DFT results

* ordered Ga0.5Al0.5N (120) surface (Pna21): r2SCAN+rVV10 surface energy per unit area 2.34 J m-2
* Al2GaMn (112) surface (I4/mmm): r2SCAN surface energy per unit area 0.88 J m-2
* Sn16Cd7PtMg8P32 (001) surface (P-4): r2SCAN surface energy per unit area 0.80 J m-2
* AcSCl (301) surface (Pnma): r2SCAN+rVV10 surface energy per unit area 0.56 J m-2
* OsSc2 (110) surface (Fd-3m): r2SCAN surface energy per unit area 1.53 J m-2
* ZrTe3 (zirconium tritelluride) (P-3m1), (0001) surface: r2SCAN+rVV10 surface energy per unit area 0.16 J m-2
* Zr13Lu6N20 (0001) surface (R-3m): r2SCAN surface energy per unit area 0.46 J m-2
* MnSbS2Br (001) surface (C2/m): r2SCAN+rVV10 surface energy per unit area 0.33 J m-2
* TaErHoB6 (11-26) surface (P6mm): r2SCAN+rVV10 surface energy per unit area 2.85 J m-2
* MoTaTi (111) surface (Cm): r2SCAN surface energy per unit area 2.42 J m-2
* Cs2CrO4 (cesium chromate) (C2/m), (20-1) surface, spin polarization neglected: r2SCAN+U surface energy per unit area 0.17 J m-2
* Cu2Bi2Se5 (0001) surface (P3m1), alternate slab termination: r2SCAN+rVV10 surface energy per unit area 0.18 J m-2
* Tc2V3 (103) surface (I4/mmm): r2SCAN surface energy per unit area 3.40 J m-2
* GaScO3 (112) surface (Pnma): r2SCAN surface energy per unit area 1.39 J m-2
* Hf2N (dihafnium nitride) (I41/amd), (001) surface: r2SCAN surface energy per unit area 1.95 J m-2
* SnGa2MgN4 (110) surface (P-421c): r2SCAN (remark: may be polar) surface energy per unit area 1.91 J m-2